DFT results

Task: estimate the r2SCAN+rVV10 result for NbIn31Sn16S16 in P2.
Answer: modulus of rigidity 17 GPa and Young modulus 45 GPa

Task: estimate the r2SCAN+rVV10 result for a (100)-oriented surface of orthorhombic Ni3W in Pmmn (spin-unpolarized).
Answer: surface formation energy 3.00 J m⁻²

Task: estimate the r2SCAN meta-GGA result for tetragonal In3CuP2Te2 in P-4m2.
Answer: crystal density 5.39 g/cm3, energy relative to the most stable decomposition products 12 meV/atom and cohesive energy per atom 3.16 eV per atom

Q: What does r2SCAN meta-GGA give for trigonal LaRb4Sb3O8 in P3m1 (spin-unpolarized)?
A: The formation enthalpy is -1.99 eV per atom.